First-principles data

We ran r2SCAN+rVV10 on amorphous Ti51W22Si15Nb12 oxide (remark: a learned potential made the glass) and found that its electronic dielectric constant is 4.33 and its static permittivity εs is 19.3.

When amorphous Si55Mg45 oxide is calculated with r2SCAN+rVV10 (remark: a learned potential made the glass), the Cahill-Pohl minimum thermal conductivity at 300 K is 1.2 W/m·K, the high-T Cahill-Watson-Pohl minimum thermal conductivity is 1.4 W/m·K, the longitudinal sound speed cL is 6.44 km/s and the transverse speed of sound is 3.56 km/s.